Computed values

Formula & Symmetry & Functional & Volume [Å³/atom] \\
\hline
copper iron fluoride CuFeF$_{6}$ & R32 & r2SCAN+U & 11.9 \\